Simulation summary

[HSE06] RbTiTe2 (space group #15): calculated band gap = 1.91 eV
[HSE06] NH4LuCl4 (space group #15): calculated band gap = 6.30 eV
[r2SCAN] La2RuAgN (space group #123): plasma frequency = 4.06 eV, rms Fermi velocity = 6.01 ×10⁵ m/s, resistivity times mean free path = 18.7 ×10⁻¹⁶ Ω m², lowest plasma frequency = 3.94 eV, highest plasma frequency = 4.28 eV, resistivity times mean free path along best axis = 18.6 ×10⁻¹⁶ Ω m²
[HSE06] Mn2F7 (space group #12): calculated band gap = 2.11 eV
[r2SCAN+rVV10] Tl2Bi2US6 (space group #12): hole mass (at 7° from a) = 5.1 m_e, hole mass (along b) = 29 m_e, hole mass (at 7° from the normal to the ab plane) = 42 m_e
[r2SCAN shifted to the HSE06 gap] K4Pa3UN8 (space group #166): refractive index at long wavelengths = 2.26, electronic permittivity = 5.09, refractive index at 589 nm = 2.34, birefringence at long wavelengths = 0.335, birefringence at 589 nm = 0.376, Abbe number = 21
[r2SCAN+rVV10] Y2AgAuSe4 (space group #187): distance to the next valence band = 0.00 eV
[r2SCAN] RbPdCr2O8 (space group P-3): hole mass (in the ab plane) = 3.7 m_e
[r2SCAN] Ca3Ni6Sb5 (space group #59): nearest neighbours (Ni–Sb) = 2.51 Å, nearest neighbours (Ni–Ni) = 2.52 Å, nearest neighbours (Ca–Ni) = 3.15 Å, nearest neighbours (Ca–Sb) = 3.17 Å
[r2SCAN] Cu3SbS3 (space group #14): calculated least direct gap = 1.09 eV, calculated band gap with spin-orbit coupling = 1.01 eV [measured: Cu3SbS3 (I-43m): band gap 1.0 eV (approximate)]
[r2SCAN] Hf2Co12B7 (space group #174): states at Fermi level with spin-orbit coupling = 0.44 per eV per atom, cohesive energy with spin-orbit coupling = 5.59 eV/atom
[r2SCAN+rVV10] C9H13N5O3 (space group #2): nearest neighbours (H–N) = 1.02 Å, nearest neighbours (C–H) = 1.08 Å, nearest neighbours (C–O) = 1.22 Å, nearest neighbours (C–N) = 1.33 Å